Calculated properties

Crystal & Space group & Method & Result \\
\hline
pyrite-type MgSe$_{2}$ & Pa$\bar{3}$ & DFT-r2SCAN & mean net atomic charge of Mg from Bader analysis 1.67 e; mean net atomic charge of Se from Bader analysis -0.83 e \\
trigonal Cr$_{3}$TeI$_{7}$ & P3m1 & r2SCAN+U+rVV10 & first-neighbor distance r(Cr–Te) 2.72 Å; first-neighbor distance r(Cr–I) 2.75 Å \\